Calculated properties

Task: estimate the SevenNet-0 (machine-learned potential) result for HfGaAlTl (#22).
Answer: energy of mixing from HfGaAl2 and HfGaTl2 in the I4/mmm structure 68.29 meV/atom